Computed values

## Cu2Cs3Br2Cl3 (space group R32)
r²SCAN+rVV10 results
energy of formation: -1.49 eV/atom

## NbCuBr6 (space group P1)
hybrid DFT (HSE06) results
computed least direct gap: 2.14 eV

## VNaK2O4 (space group Ccc2)
DFT (r2SCAN) results
energy of formation: -2.33 eV/atom

## Ir4Ru3Fe (space group Cmmm), spin polarization neglected
DFT (PBE) results
computed band gap: 0.00 eV

## B2 OsTi (space group Pm-3m)
DFT (r2SCAN) results
net moment: 0.00 μB/atom

## VPdF7 (space group Cm)
r²SCAN+U results
energy of formation: -2.25 eV/atom

## RuLiF6 (space group P-31c)
DFT (r2SCAN) results
net moment: 0.00 μB/atom

## RuPaSb (space group Pnma)
DFT (r2SCAN) results
volume: 23.6 Å³/atom